Calculated properties

We ran DFT-PBE on the (10-10) surface of WCu5 in P6322 (11.7 Å film) and found that its D(E) averaged from about 0.2 eV below to about 0.2 eV above EF is 0.843 states/eV per atom.

We ran DFT-r2SCAN on a Si-for-Sb substitution (SiSb) in CdSbS₂Br in #12 (25% Si-doped) and found that its net spin magnetisation per cell is 1 μ_B and its maximum local spin moment is 0.268 μ_B.

We ran PET-MAD-S 1.6 (machine-learned potential) on BaSrMgWO₆ in #216 and found that its modulus of rigidity (Hill average) is 87.68 GPa and its Hill-averaged Young's modulus is 216.0 GPa.

We ran rev-vdW-DF2 on a neutral Se monovacancy (VSe) in ordered W₀.₂₅Mo₀.₇₅Se₀.₅Te₁.₅ in #25 (supercell size: 24 atoms) and found that its mean outward relaxation of the nearest neighbours around the defect is -0.034 Å and its maximum displacement of a host atom from its unrelaxed position is 0.082 Å.

We ran WC on an orthorhombic iron tetraboride(010) slab (thickness t = 7.9 Å) (remark: doubtful: it includes the strain energy of another functional's geometry) and found that its surface energy σ is 3.9 J m-2.

We ran DFT-PBEsol on TaMo₃N₄ in #187 and found that its B0 is 374 GPa.

When a free-standing 2D crystal of GeSb₂Se₄ in #160 (thickness 1 layer) is calculated with DFT-HSE06 (remark: doubtful), the IP is 5.0 eV.

When TaNbWSe₄S₂ in #8 is calculated with DFT (LDA) (remark: doubtful: it includes the strain energy of another functional's geometry), the formation energy from the elements is -0.9 eV/atom.

We ran DFT-PBE on a HfZrNbN₃(100) slab in #11 (thickness t = 5.6 Å) and found that its surface energy σ is 2.4 J m-2.

We ran DFT-PBEsol on an ordered Ge₀.₅Si₀.₅O₂(100) slab in #31 (thickness t = 7.0 Å) and found that its surface energy σ is 2.5 J m-2.

We ran LAK on a neutral Li interstitial in 9R Li in R-3m (48-atom cell, from the pure elements) (remark: doubtful: it includes the strain energy of another functional's geometry) and found that its formation enthalpy is 0.7 eV.

We ran DFT-PBEsol on a neutral Ta monovacancy (VTa) in ferroelectric lithium metatantalate (supercell size: 40 atoms) and found that its net spin magnetisation per cell is 5 μ_B and its maximum local spin moment is 0.638 μ_B.